r²SCAN predicts that La2AsTe in No. 59 has a Debye temperature from elastic constants of 247.6 K.
r²SCAN gives a tantalum-for-zirconium substitution (Ta_Zr) in Zr-Ir-Pd-Al compound ZrIrPdAl in No. 216 (1 in 8) a near-Fermi-level density of states (DOS, window half-width ≈ 0.4 eV) of 0.555 states/eV per atom.
r²SCAN gives a neutral Se-on-Sn antisite (next to 5 S and 1 Se) in a sheet of Sn3S4Se2 (27-atom cell, from the pure elements) an E_form of 2.5 eV.
GGA-PBEsol predicts that a neutral oxygen self-interstitial (O_i) in Ti5Sn3O (titanium tin oxide) in No. 193 (36-atom cell, from the pure elements) has an E_form of -2.2 eV.
HSE gives the Mg-Pd-Ga-Al compound Mg4Pd2GaAl in No. 187 a near-Fermi-level density of states (DOS, window half-width ≈ 0.2 eV) of 0.273 states/eV per atom.
GGA-PBEsol gives the Ba-Ca-Pd compound BaCa3Pd in No. 194 a V/N of 38 A^3/atom.
r2SCAN+rVV10 gives the (110) surface of Al2GeSe in I-42d (8.1 Å film) a computed smallest direct gap of 1.160 eV.
rev-vdW-DF2 gives FeB4 (iron boride) in No. 58 a near-Fermi-level density of states (DOS, window half-width ≈ 0.4 eV) of 0.358 states/eV per atom.
HSE predicts that a sulfur-for-oxygen substitution (S_O) (site 2 of 3) in orthorhombic BaSiO3 (1 in 24) has a computed largest eigenvalue gap in the neighborhood of the Fermi level of 5.683 eV and a computed E_LUMO − E_HOMO of 5.683 eV.
GGA-PBEsol gives BaPd2AsBi in No. 69 (remark: doubtful: it relaxed to a cell whose proportions differ from the given one's by over 8%) a near-Fermi-level density of states (DOS, window half-width ≈ 0.4 eV) of 0.450 states/eV per atom.
r²SCAN predicts that Ba5CaO6 (barium calcium oxide) in No. 12 has a V/N of 20 A^3/atom.
r2SCAN-L gives a lead-for-calcium substitution (Pb_Ca) in CaYSe2 (calcium yttrium selenide) in No. 123 (1 in 8) a near-Fermi-level density of states (DOS, window half-width ≈ 0.4 eV) of 0.329 states/eV per atom.
SCAN+rVV10 predicts that a (001) slab of Ba2In2O5 (barium indium oxide) in No. 12 (11.9 Å film) has a conduction band minimum below the vacuum level of 3.4 eV.
r2SCAN+D3(BJ) gives a sheet of InGa3TeSe3 in No. 8 (1 layer) an E_f of -0.5 eV per atom.
GGA-PBEsol gives Zr substituting for Ti in Ti3Ni4 in R-3 (1 in 12) a substitution energy of 0.0 eV.
GGA-PBEsol gives a (010) slab of Sr2CdO3 (strontium cadmium oxide) in No. 71 (10.1 Å film) a surface energy of 0.6 J/m^2.
r²SCAN gives a (100) slab of LaPdGeP in No. 129 (10.4 Å film) a computed E_g of 0.0 eV.
GGA-PBEsol gives a silicon-for-niobium substitution (Si_Nb) in Nb3Se4 (niobium selenide) in No. 176 (1 in 12) a near-Fermi-level density of states (DOS, window half-width ≈ 0.4 eV) of 0.444 states/eV per atom.
r²SCAN predicts that a silicon-for-gallium substitution (Si_Ga) in Mn-Ru-Fe-Ga compound MnRuFeGa in No. 160 (1 in 8) has a substitution energy of -0.9 eV.
GGA-PBEsol predicts that a mercury-for-gold substitution (Hg_Au) (site 1 of 2) in La-Au-Ag compound La2Au3Ag in No. 69 (1 in 18) has a substitution energy of 0.1 eV.
r²SCAN predicts that the (001) surface of NaCdSbS3 in C2/c (16.5 Å film) has an ionization energy of 5.0 eV.
LDA predicts that a cobalt-for-germanium substitution (Co_Ge) in trigonal GeSb4Te7 (1 in 4) (remark: doubtful: it includes the strain energy of another functional's geometry) has a substitution energy of 1.8 eV.
HSE gives LuWN3 (lutetium tungsten nitride) in No. 161 an E_f of -1.0 eV per atom.
HSE gives a (100) slab of Mg-Pt-In compound MgPt2In in No. 139 (8.3 Å film) a work function φ of 4.1 eV.
r²SCAN predicts that the (110) surface of MgTaIr2 in P4/mmm (6.3 Å film) has a surface energy of 2.3 J/m^2.
HSE12s predicts that Cd2Hg2STe3 in No. 160 has a computed E_LUMO − E_HOMO of 0.175 eV.
vdW-DF-cx gives a (11-20) film of Y-Ni-Ga compound YNi2Ga (about 12 Å thick (on the ordered crystal's own axes)) a work function φ of 4.2 eV.
HSE predicts that the (110) surface of TiNbPdZn in P4mm (7.9 Å film) has a work function φ of 4.1 eV.
PET-MAD-S 1.6 (machine-learned potential) predicts that Mg4AgAu5InHg in No. 10 has a bulk modulus B_0 of 80 GPa.
rev-vdW-DF2 gives a sheet of Hf2ZrSnS8 (hafnium zirconium tin sulfide) in No. 6 (1 layer) a cleavage energy of 0.3 J/m^2.
r2SCAN+SOC predicts that VMoB2 in Pmc21 has a V/N of 10 A^3/atom.
HSE predicts that a neutral copper vacancy (V_Cu) (site 2 of 3) in Cu2GeTe3 in No. 43 (24-atom cell, from the pure elements) (remark: doubtful: it includes the strain energy of another functional's geometry) has an E_form of 0.9 eV.